Computed values

## α-AlF3(11-20), ligand transfer F* + SiCl4 → Cl* + SiFCl3, which hands Cl to a top Al atom (originally bonded to 5 F), 1.39 nm^2 surface supercell
r2SCAN+rVV10 results
new chlorine–aluminum bond length in the product: 2.10 Å